When an S atom (bonded to H and C, and to Si of the surface) of intact adsorbed EtSH on uncovered (100) face of Si0.5Ge0.5, reconstructed into asymmetric dimers with primitive (2×2) periodicity (coverage = 0.82/nm2) is calculated with r²SCAN ΔSCF on r²SCAN+rVV10 geometries (remark: its lab check passed, but had no case like this; one random arrangement of the alloy), the S 2p3/2 BE (vs. E_vac of the adsorbate-free surface, one-point calibration to experiment) is 169.11 eV.